| crystal | symmetry | theory | result |
|---|---|---|---|
| KIr₂O₄ | R3̄m, #166 | r2SCAN | bulk modulus K 86 GPa |
| GaAlO₃ | Pnma, #62 | r2SCAN+rVV10 | average volume per atom 10 Å3/atom |
| HgZnSn₂P₄ | I4̄, #82 | a learned potential, on slabs that it relaxed and DFT didn't | mean surface energy γ of the equilibrium morphology (slabs relaxed by ML force field, not by DFT) 0.90 J/m²; relative area of the predominant {hkl} family on the equilibrium crystal shape (ECS), from MLIP-optimized slabs without DFT reoptimization 17 %; equilibrium crystal shape (ECS) flatness (slabs relaxed by ML potential, not DFT) 1; Wulff shape elongation (MLIP-relaxed slabs, no DFT relaxation) 1.09; Wulff shape sphericity (MLIP-relaxed slabs, no DFT relaxation) 0.97 |
| ThRh₂As | Cmcm, #63 | r2SCAN+rVV10 | calculated band-gap energy 0.0 eV |
| NaBiSe₂(100) | P4₁2₁2, #92 | r2SCAN | specific surface energy 0.3 J/m² |
| TlSe-type InGaSe₂ | - | r2SCAN+rVV10 | formation energy per atom -0.6 eV/atom |
| Li₃InSe₂Cl₂(113) | P4̄m2, #115 | r2SCAN+rVV10 | specific surface energy 0.5 J/m² |
| Ta₆Au₂C₃ | R3̄m, #166 | r2SCAN | average volume per atom 15 Å3/atom |